{"compound": "CuNbW2S6", "space_group": "C2", "method": "PBE", "net magnetic moment μ [μB/atom]": 0.00}
{"compound": "ScSnB2", "space_group": "P3m1", "method": "r2SCAN", "net magnetic moment μ [μB/atom]": 0.00}
{"compound": "CsMg2Zn2P3", "space_group": "Pmmm", "method": "r2SCAN", "net magnetic moment μ [μB/atom]": 0.00}
{"compound": "orthorhombic LuScPd", "space_group": "#62", "method": "r2SCAN", "net magnetic moment μ [μB/atom]": 0.00}
{"compound": "cubic CaYCdIn", "space_group": "#216", "method": "r2SCAN", "net magnetic moment μ [μB/atom]": 0.00}
{"compound": "zavaritskite (BiOF)", "space_group": "P4/nmm", "method": "PBEsol", "net magnetic moment μ [μB/atom]": 0.00}
{"compound": "monoclinic Gd2CuAuGe2", "space_group": "#8", "method": "r2SCAN", "net magnetic moment μ [μB/atom]": 1.18}
{"compound": "PbZrF6", "space_group": "Cmme", "method": "r2SCAN", "net magnetic moment μ [μB/atom]": 0.00}